Computed values

Within PBEsol on rescaled r2SCAN geometries, the interstitial H-H pair in Mo [Im-3m] (108-atom host supercell) (remark: not checked against measurements) is found to have a binding energy Eb in the most energetically favorable arrangement identified (positive values indicate attraction) of 0.034 eV.
single Ag atom on suspended pristine single-layer 1H-WSe2, 4% biaxial tension applied was studied in RPBE on r2SCAN+rVV10 geometries (remark: the same calculation in r2SCAN+rVV10 missed its lab check), where its adsorption energy at the most stable site, relative to the isolated atom (positive = bound) equals 0.08 eV and its transition-state energy relative to the isolated atom, for passage through the sheet equals 2.76 eV.
A pair of substitutional rhodium (replacing copper) and interstitial hydrogen atoms in Cu [Fm-3m] (supercell of 108 sites, pair distance 4.00 Å, 1 shared host neighbour, H with 6 neighbouring Cu) was studied in RPBE on rescaled r2SCAN geometries (remark: not checked against measurements), where its binding energy (positive for attraction) equals 0.037 eV.
isolated Y atom on substrate-free single-layer h-BN with a 21.8° misorientation tilt boundary of pentagons and heptagons having homonuclear N-N bonds was studied in r2SCAN+rVV10 (remark: this method missed its lab check), where its adsorption energy at the most stable site, relative to the isolated atom (positive = bound) equals 3.79 eV, its formation energy at the most stable site, referenced to bulk Y equals 0.54 eV and its energy relative to an adatom on the pristine sheet at its deepest site equals -3.18 eV.
Within DFT-r2SCAN, the C_i-O_i defect pair in Rh [Fm-3m] (108-atom host supercell) (remark: not checked against measurements; may not be converged with the cell's size) is found to have a binding energy Eb in the most energetically favorable arrangement identified (positive values indicate attraction) of 0.023 eV.
Within PBEsol on rescaled r2SCAN geometries, the Al-Cl pair (Al on Ru's site and Cl off-centre on a vacant Ru site) in Ru [P63/mmc] (96-site supercell, 3.57 Å apart, on lattice sites 3.79 Å apart, sharing 2 host neighbours, Cl beside 3 Ru) (remark: the same calculation in r2SCAN missed its lab check on indium's pairs in Cu and Ag; may include binding to the vacancy beside Cl; the interaction reaches far, so further shells and periodic images may matter) is found to have a binding energy (positive for attraction) of -0.051 eV.
Within rev-vdW-DF2 on r2SCAN+rVV10 geometries, single Nb atom on freestanding monolayer 1H-WS2 with one W and its six coordinating S atoms removed (remark: the same calculation in r2SCAN+rVV10 missed its lab check; includes a lasting relaxation of the sheet; the empty opening is metastable) is found to have an adsorption energy at the most stable site, relative to the isolated atom (positive = bound) of 9.23 eV, a transition-state energy relative to the isolated atom, for passage through the sheet of -8.98 eV, an energy relative to an adatom on the pristine sheet at its deepest site of -6.82 eV and an energy relative to an adatom on the pristine sheet at the transition state for passing through of -6.57 eV.
Within RPBE on rescaled r2SCAN geometries, a pair of Mn atoms, each substituting for Al, in Al [Fm-3m] (108-atom host supercell) (remark: the same calculation in r2SCAN missed its lab check on indium's pairs in Cu and Ag; may not be converged with the k-mesh) is found to have a binding energy Eb in the most energetically favorable arrangement identified (positive values indicate attraction) of 0.059 eV.
one O atom on suspended graphene with a hexavacancy whose 6 rim carbons are each passivated by one F was studied in rev-vdW-DF2 on r2SCAN+rVV10 geometries (remark: barely checked against measurements), where its adsorption energy at the most favorable site (isolated-atom reference, positive if exothermic) equals 3.00 eV, its formation energy at the deepest site with ½ O2 as reference equals 0.07 eV and its deepest-site energy referenced to an adatom on the defect-free sheet equals -0.82 eV.
lone cesium atom on a free-standing one-layer 1T-ZrS2 membrane with one missing S atom in the top face was studied in rev-vdW-DF2 on r2SCAN+rVV10 geometries (remark: the same calculation in r2SCAN+rVV10 missed its lab check; a site away from the opening is lower), where its adsorption energy at the most stable site, relative to the isolated atom (positive = bound) equals 2.83 eV and its energy relative to an adatom on the pristine sheet at its deepest site equals 0.19 eV.
Within r2SCAN+rVV10, lone cesium atom on a free-standing one-layer 1H-WS2 membrane with a top-side S vacancy dimer (remark: this method missed its lab check) is found to have an adsorption energy at the most stable site, relative to the isolated atom (positive = bound) of 2.97 eV, a transition-state energy relative to the isolated atom, for passage through the sheet of 10.43 eV, a formation energy at the most stable site, referenced to bulk Cs of -2.20 eV, a ΔETS for passing through the sheet (ref. bulk Cs) of 11.21 eV, an energy relative to an adatom on the pristine sheet at its deepest site of -1.28 eV and an energy relative to an adatom on the pristine sheet at the transition state for passing through of 12.13 eV.
Within RPBE on rescaled r2SCAN geometries, a pair of nitrogen atoms substituting for nickel in off-center positions in NiSi [Pnma] (MnP prototype, supercell of 96 sites, d = 3.50 Å, d_site = 2.69 Å, no host neighbours in common, both N next to 3 Si and 1 Ni each) (remark: not checked against measurements; may include binding to the vacancy beside N; the interaction reaches far, so further shells and periodic images may matter) is found to have a binding energy (positive for attraction) of -0.078 eV.
a single In adatom on free-standing monolayer h-BN with one B monovacancy under 6% biaxial tensile strain was studied in r2SCAN+rVV10 (remark: this method missed its lab check), where its adsorption energy at the most stable site, relative to the isolated atom (positive = bound) equals 7.13 eV, its transition-state energy relative to the isolated atom, for passage through the sheet equals -7.12 eV, its formation energy at the most stable site, referenced to bulk In equals -4.48 eV, its ΔETS for passing through the sheet (ref. bulk In) equals -4.48 eV, its energy relative to an adatom on the pristine sheet at its deepest site equals -6.74 eV and its energy relative to an adatom on the pristine sheet at the transition state for passing through equals -6.74 eV.
Within RPBE on rescaled r2SCAN geometries, the defect pair of aluminum and off-center fluorine, each replacing one iridium atom, in Ir [Fm-3m] (108-atom host supercell) (remark: the same calculation in r2SCAN missed its lab check on indium's pairs in Cu and Ag; may include binding to the vacancy beside F) is found to have a binding energy Eb in the most energetically favorable arrangement identified (positive values indicate attraction) of 0.912 eV.
one Se atom on free-standing monolayer h-BN with a six-atom hole (one ring) whose 6 rim atoms each carry one H was studied in HSE06-D3(BJ) on r2SCAN+rVV10 geometries (remark: barely checked against measurements; a lower state that displaces an atom of the sheet isn't counted), where its adsorption energy at the most favorable site (isolated-atom reference, positive if exothermic) equals 0.70 eV and its deepest-site energy referenced to an adatom on the defect-free sheet equals -0.22 eV.
single Sr atom on freestanding monolayer 1H-WS2 with one W and three adjacent S atoms removed from the upper face was studied in r2SCAN+rVV10 (remark: this method missed its lab check), where its adsorption energy at the most stable site, relative to the isolated atom (positive = bound) equals 4.28 eV, its transition-state energy relative to the isolated atom, for passage through the sheet equals -2.18 eV, its formation energy at the most stable site, referenced to bulk Sr equals -2.30 eV, its ΔETS for passing through the sheet (ref. bulk Sr) equals -0.20 eV, its energy relative to an adatom on the pristine sheet at its deepest site equals -3.02 eV and its energy relative to an adatom on the pristine sheet at the transition state for passing through equals -0.93 eV.